KIn4 (No. 139)
functional: PBE
lattice constant a: 4.942 Å
unit cell dimension c: 12.95 Å
D_calc: 5.234 g/cc
mean nearest-neighbour distance: 3.140 Å
shortest interatomic distance: 2.911 Å

Pb2HfSnO6 (No. 25)
functional: PBEsol
lattice constant a: 4.098 Å
unit-cell edge length b: 8.154 Å
unit cell dimension c: 4.167 Å
D_calc: 9.630 g/cc
mean nearest-neighbour distance: 2.128 Å
average distance from Hf to its 6 nearest neighbors: 2.073 Å